Calculated properties

compound; space group; functional; result
ZrMnSb2; C2/m; DFT (r2SCAN); "Zr-site V_zz -4.63 ×10²¹ V/m²; quadrupole asymmetry parameter for zirconium 0.70; Zr quadrupolar coupling constant C_Q (absolute value) 19.7 MHz; frequency of the uppermost Zr NQR line 5.48 MHz; Mn-site V_zz 4.07 ×10²¹ V/m²; quadrupole asymmetry parameter for manganese 0.60"
Sr2CaPt9; No. 166; DFT (r2SCAN); "Sr-site V_zz 0.21 ×10²¹ V/m²; quadrupole asymmetry parameter for strontium 0.00; Sr quadrupolar coupling constant C_Q (absolute value) 1.58 MHz; frequency of the uppermost Sr NQR line 0.263 MHz; Ca-site V_zz 3.59 ×10²¹ V/m²; quadrupole asymmetry parameter for calcium 0.00"
ScPtGaSi; C2/m; DFT (r2SCAN); "Sc-site V_zz 2.05 ×10²¹ V/m²; quadrupole asymmetry parameter for scandium 0.96; Sc quadrupolar coupling constant C_Q (absolute value) 10.9 MHz; frequency of the uppermost Sc NQR line 2.10 MHz; Ga-site V_zz 2.51 ×10²¹ V/m²; quadrupole asymmetry parameter for gallium 0.07"
MgFeAs2O7; No. 14; r2SCAN+U; "Mg-site V_zz -0.70 ×10²¹ V/m²; quadrupole asymmetry parameter for magnesium 0.76; Mg quadrupolar coupling constant C_Q (absolute value) 3.39 MHz; frequency of the uppermost Mg NQR line 0.934 MHz; Fe-site V_zz 16.4 ×10²¹ V/m²; quadrupole asymmetry parameter for iron 0.57"
MnGaF5; No. 71; r2SCAN+U; "Mn-site V_zz -6.98 ×10²¹ V/m²; quadrupole asymmetry parameter for manganese 0.91; Mn quadrupolar coupling constant C_Q (absolute value) 55.7 MHz; frequency of the uppermost Mn NQR line 14.9 MHz; Ga-site V_zz -2.21 ×10²¹ V/m²; quadrupole asymmetry parameter for gallium 0.86"
Th2GeSe; No. 166; r2SCAN+rVV10; "Th-site V_zz 3.25 ×10²¹ V/m²; quadrupole asymmetry parameter for thorium 0.00; Th quadrupolar coupling constant C_Q (absolute value) 245 MHz; frequency of the uppermost Th NQR line 73.4 MHz; Ge-site V_zz 1.57 ×10²¹ V/m²; quadrupole asymmetry parameter for germanium 0.00"
C16H12O2S; No. 2; r2SCAN+rVV10; "S-site V_zz -1.15 ×10²¹ V/m²; quadrupole asymmetry parameter for sulfur 0.19; S quadrupolar coupling constant C_Q (absolute value) 1.93 MHz; frequency of the uppermost S NQR line 0.969 MHz"
Y2AgTe; No. 63; r2SCAN+rVV10; "Ag-site V_zz -8.47 ×10²¹ V/m²; quadrupole asymmetry parameter for silver 0.23; Te-site V_zz -2.42 ×10²¹ V/m²; quadrupole asymmetry parameter for tellurium 0.22"
Sr6Sb2AsP; P21/c; r2SCAN+rVV10; "Sb-site V_zz -5.19 ×10²¹ V/m²; quadrupole asymmetry parameter for antimony 0.38; Sb quadrupolar coupling constant C_Q (absolute value) 68.2 MHz; frequency of the uppermost Sb NQR line 19.9 MHz; As-site V_zz 4.63 ×10²¹ V/m²; quadrupole asymmetry parameter for arsenic 0.82"
CsCu(SO4)2; No. 2; DFT (r2SCAN); "Cs-site V_zz 9.23 ×10²¹ V/m²; quadrupole asymmetry parameter for cesium 0.79; Cs quadrupolar coupling constant C_Q (absolute value) 0.765 MHz; frequency of the uppermost Cs NQR line 0.153 MHz; Cu-site V_zz -15.9 ×10²¹ V/m²; quadrupole asymmetry parameter for copper 0.02"
Rb4Zr6CCl18; No. 12; r2SCAN+rVV10; "Rb-site V_zz -2.96 ×10²¹ V/m²; quadrupole asymmetry parameter for rubidium 0.73; Rb quadrupolar coupling constant C_Q (absolute value) 9.55 MHz; frequency of the uppermost Rb NQR line 5.18 MHz; C-site V_zz 0.092 ×10²¹ V/m²; quadrupole asymmetry parameter for carbon 0.16"
CaCu2Ge2; No. 139; DFT (r2SCAN); "Ca-site V_zz 0.37 ×10²¹ V/m²; quadrupole asymmetry parameter for calcium 0.00; Ca quadrupolar coupling constant C_Q (absolute value) 0.363 MHz; frequency of the uppermost Ca NQR line 0.078 MHz; Cu-site V_zz 0.09 ×10²¹ V/m²; quadrupole asymmetry parameter for copper 0.00"
barium zinc fluoride (BaZnF4); No. 88; DFT (r2SCAN); "Ba-site V_zz -4.63 ×10²¹ V/m²; quadrupole asymmetry parameter for barium 0.00; Ba quadrupolar coupling constant C_Q (absolute value) 26.4 MHz; frequency of the uppermost Ba NQR line 13.2 MHz; Zn-site V_zz 2.36 ×10²¹ V/m²; quadrupole asymmetry parameter for zinc 0.00"
InSiP3; No. 62; DFT (r2SCAN); "In-site V_zz -10.6 ×10²¹ V/m²; quadrupole asymmetry parameter for indium 0.62; In quadrupolar coupling constant C_Q (absolute value) 198 MHz; frequency of the uppermost In NQR line 31.9 MHz; Si-site V_zz 0.57 ×10²¹ V/m²; quadrupole asymmetry parameter for silicon 0.32"
CaLa6OsI12; No. 148; r2SCAN+rVV10; "Ca-site V_zz 0.16 ×10²¹ V/m²; quadrupole asymmetry parameter for calcium 0.00; Ca quadrupolar coupling constant C_Q (absolute value) 0.155 MHz; frequency of the uppermost Ca NQR line 0.033 MHz; La-site V_zz -4.19 ×10²¹ V/m²; quadrupole asymmetry parameter for lanthanum 0.44"
MnAgAuGa; No. 115; DFT (r2SCAN); "Mn-site V_zz -0.57 ×10²¹ V/m²; quadrupole asymmetry parameter for manganese 0.59; Mn quadrupolar coupling constant C_Q (absolute value) 4.54 MHz; frequency of the uppermost Mn NQR line 1.29 MHz; Ga-site V_zz -1.83 ×10²¹ V/m²; quadrupole asymmetry parameter for gallium 0.10"
beta-ZrNiH; No. 63; DFT (r2SCAN); "Zr-site V_zz 4.88 ×10²¹ V/m²; quadrupole asymmetry parameter for zirconium 0.42; Zr quadrupolar coupling constant C_Q (absolute value) 20.8 MHz; frequency of the uppermost Zr NQR line 6.03 MHz; Ni-site V_zz 5.57 ×10²¹ V/m²; quadrupole asymmetry parameter for nickel 0.30"
Sr2Zn(OH)6; P21/c; DFT (r2SCAN); "Sr-site V_zz -2.74 ×10²¹ V/m²; quadrupole asymmetry parameter for strontium 0.77; Sr quadrupolar coupling constant C_Q (absolute value) 20.2 MHz; frequency of the uppermost Sr NQR line 3.20 MHz; Zn-site V_zz 8.25 ×10²¹ V/m²; quadrupole asymmetry parameter for zinc 0.36"
Hf2TiFe; Imm2; DFT (r2SCAN); "Ti-site V_zz 3.31 ×10²¹ V/m²; quadrupole asymmetry parameter for titanium 0.28; Ti quadrupolar coupling constant C_Q (absolute value) 19.8 MHz; frequency of the uppermost Ti NQR line 4.20 MHz; Fe-site V_zz 1.85 ×10²¹ V/m²; quadrupole asymmetry parameter for iron 0.49"
Pt9SnSb2; No. 10; DFT (r2SCAN); "Sn-site V_zz -1.17 ×10²¹ V/m²; quadrupole asymmetry parameter for tin 0.42; Sb-site V_zz 4.38 ×10²¹ V/m²; quadrupole asymmetry parameter for antimony 0.83; Sb quadrupolar coupling constant C_Q (absolute value) 57.5 MHz; frequency of the uppermost Sb NQR line 15.6 MHz"
Cs2SeF6; P-3m1; DFT (r2SCAN); "F-site V_zz 13.1 ×10²¹ V/m²; quadrupole asymmetry parameter for fluorine 0.05"
Rh2Pd; No. 164; DFT (r2SCAN); "Rh-site V_zz 0.21 ×10²¹ V/m²; quadrupole asymmetry parameter for rhodium 0.00; Pd-site V_zz 2.77 ×10²¹ V/m²; quadrupole asymmetry parameter for palladium 0.00; Pd quadrupolar coupling constant C_Q (absolute value) 44.3 MHz; frequency of the uppermost Pd NQR line 13.3 MHz"
2H-CuFeO2; P63/mmc; r2SCAN+U; "Cu-site V_zz -8.28 ×10²¹ V/m²; quadrupole asymmetry parameter for copper 0.01; Cu quadrupolar coupling constant C_Q (absolute value) 44.0 MHz; frequency of the uppermost Cu NQR line 22.0 MHz; Fe-site V_zz 3.19 ×10²¹ V/m²; quadrupole asymmetry parameter for iron 0.03"
LiFeHP2O7; No. 2; r2SCAN+U; "H-site V_zz 2.28 ×10²¹ V/m²; quadrupole asymmetry parameter for hydrogen 0.15; H quadrupolar coupling constant C_Q (absolute value) 0.157 MHz; frequency of the uppermost H NQR line 0.124 MHz"
K3Tl2AgCl6; No. 12; r2SCAN+rVV10; "Tl-site V_zz 2.90 ×10²¹ V/m²; quadrupole asymmetry parameter for thallium 0.32; Ag-site V_zz -2.13 ×10²¹ V/m²; quadrupole asymmetry parameter for silver 0.15"
Y4RhIr; No. 15; DFT (r2SCAN); "Rh-site V_zz 10.6 ×10²¹ V/m²; quadrupole asymmetry parameter for rhodium 0.63"
CsRbMoSeS2; No. 12; r2SCAN+rVV10; "Se-site V_zz 6.46 ×10²¹ V/m²; quadrupole asymmetry parameter for selenium 0.64"
Na4Np3TaN8; No. 166; DFT (r2SCAN); "Ta-site V_zz 15.9 ×10²¹ V/m²; quadrupole asymmetry parameter for tantalum 0.00; Ta quadrupolar coupling constant C_Q (absolute value) 1221 MHz; frequency of the uppermost Ta NQR line 262 MHz"
LaMnFeO5; Pbam; r2SCAN+U; "La-site V_zz 11.8 ×10²¹ V/m²; quadrupole asymmetry parameter for lanthanum 0.31; La quadrupolar coupling constant C_Q (absolute value) 58.9 MHz; frequency of the uppermost La NQR line 12.5 MHz; Mn-site V_zz -3.20 ×10²¹ V/m²; quadrupole asymmetry parameter for manganese 0.75"
CoRhSb2; No. 51; DFT (r2SCAN); "Co-site V_zz 1.21 ×10²¹ V/m²; quadrupole asymmetry parameter for cobalt 0.95; Co quadrupolar coupling constant C_Q (absolute value) 12.3 MHz; frequency of the uppermost Co NQR line 2.38 MHz; Rh-site V_zz -6.91 ×10²¹ V/m²; quadrupole asymmetry parameter for rhodium 0.07"
TiCoPd2; No. 123; DFT (r2SCAN); "Ti-site V_zz -0.39 ×10²¹ V/m²; quadrupole asymmetry parameter for titanium 0.00; Ti quadrupolar coupling constant C_Q (absolute value) 2.34 MHz; frequency of the uppermost Ti NQR line 0.502 MHz; Co-site V_zz -1.16 ×10²¹ V/m²; quadrupole asymmetry parameter for cobalt 0.00"
PtCu2Zn; No. 123; DFT (r2SCAN); "Cu-site V_zz 4.15 ×10²¹ V/m²; quadrupole asymmetry parameter for copper 0.51; Cu quadrupolar coupling constant C_Q (absolute value) 22.1 MHz; frequency of the uppermost Cu NQR line 11.5 MHz; Zn-site V_zz 4.32 ×10²¹ V/m²; quadrupole asymmetry parameter for zinc 0.00"